Calculated properties

Crystal, Space group, Method, Computed bandgap energy [eV]
NaRuF6, P312, GW (G0W0 from HSE06), 6.4
orthorhombic As1 P1 Sr1, "Cmcm, No. 63", GGA-PBEsol, 0.0